Substitutional Fe on the Cu site (Fe_Cu) in CuO3Si (Pmma) (on 1 of 8 sublattice sites) was studied in PBEsol+DMFT (remark: not the ground state), where its largest long-lived d-shell local moment in the paramagnetic state equals 3.819 μ_B and its highest instantaneous on-site magnetic moment of the d electrons equals 3.842 μ_B.
Within PBEsol+DMFT, ordered CoIn0.2Al0.8 (P4/mmm) is found to have a largest long-lived d-shell local moment in the paramagnetic state of 0.188 μ_B, a highest instantaneous on-site magnetic moment of the d electrons of 1.349 μ_B and a QP mass enhancement of 1.462.
Within PBEsol+DMFT, OTi3Zn (Cmcm) is found to have a largest long-lived d-shell local moment in the paramagnetic state of 0.199 μ_B and a highest instantaneous on-site magnetic moment of the d electrons of 1.653 μ_B.
Substitutional Fe on the Pd site (Fe_Pd) in AgPd2Zn (Fm-3m) (on 1 of 16 sublattice sites) was studied in PBEsol+DMFT, where its largest long-lived d-shell local moment in the paramagnetic state equals 2.672 μ_B and its highest instantaneous on-site magnetic moment of the d electrons equals 2.774 μ_B.
Within PBEsol+DMFT, Au2Ni (I4/mmm) is found to have a largest long-lived d-shell local moment in the paramagnetic state of 0.363 μ_B, a highest instantaneous on-site magnetic moment of the d electrons of 1.005 μ_B and a QP mass enhancement of 2.176.
Ti3Fe5RuGe3 (Imm2) was studied in PBEsol+DMFT, where its largest long-lived d-shell local moment in the paramagnetic state equals 0.110 μ_B and its highest instantaneous on-site magnetic moment of the d electrons equals 1.641 μ_B.
Within PBEsol+DMFT, Mg2FeGa3 (Cmcm) is found to have a largest long-lived d-shell local moment in the paramagnetic state of 0.764 μ_B, a highest instantaneous on-site magnetic moment of the d electrons of 1.866 μ_B and a QP mass enhancement of 1.728.
Substitutional Mn on the Fe site (Mn_Fe) (next to 3 Fe and 5 Si) in Fe11Si5 (Pm-3m) (on 1 of 22 sublattice sites) was studied in PBEsol+DMFT, where its largest long-lived d-shell local moment in the paramagnetic state equals 2.342 μ_B and its highest instantaneous on-site magnetic moment of the d electrons equals 2.606 μ_B.
Within PBEsol+DMFT, CrNi6Sn (P4/mmm) is found to have a largest long-lived d-shell local moment in the paramagnetic state of 2.483 μ_B and a highest instantaneous on-site magnetic moment of the d electrons of 3.057 μ_B.
Within PBEsol+DMFT, AlFe3Y2 (P63/mmc) is found to have a largest long-lived d-shell local moment in the paramagnetic state of 1.587 μ_B, a highest instantaneous on-site magnetic moment of the d electrons of 2.289 μ_B and a QP mass enhancement of 3.804.
Within PBEsol+DMFT, F2Fe2OS2Sr2 (I4/mmm) is found to have a largest long-lived d-shell local moment in the paramagnetic state of 3.750 μ_B and a highest instantaneous on-site magnetic moment of the d electrons of 3.786 μ_B.
Neutral Ga on the Cr site (Ga_Cr) in CrGa6La2 (Fm-3m) (cell size N_atoms = 36) was studied in PBEsol+DMFT (remark: not the ground state), where its largest long-lived d-shell local moment in the paramagnetic state equals 2.311 μ_B and its highest instantaneous on-site magnetic moment of the d electrons equals 2.890 μ_B.
the CoFePt2 (010) surface (Cm) (4.0 Å slab) was studied in PBEsol+DMFT, where its largest long-lived d-shell local moment in the paramagnetic state equals 2.886 μ_B and its highest instantaneous on-site magnetic moment of the d electrons equals 3.010 μ_B.
Within PBEsol+DMFT, ordered TiI2.5Br0.5 (Amm2) is found to have a largest long-lived d-shell local moment in the paramagnetic state of 0.717 μ_B, a highest instantaneous on-site magnetic moment of the d electrons of 1.556 μ_B and a QP mass enhancement of 1.837.
A neutral Bi vacancy (V_Bi) (site 1 of 2) in Bi2FeO6Ti (R3) (cell size N_atoms = 30) was studied in PBEsol+DMFT, where its largest long-lived d-shell local moment in the paramagnetic state equals 4.707 μ_B and its highest instantaneous on-site magnetic moment of the d electrons equals 4.736 μ_B.
Within PBEsol+DMFT, the IrNiSi (110) surface (F-43m) (3.8 Å slab) is found to have a largest long-lived d-shell local moment in the paramagnetic state of 0.298 μ_B, a highest instantaneous on-site magnetic moment of the d electrons of 1.011 μ_B and a QP mass enhancement of 1.515.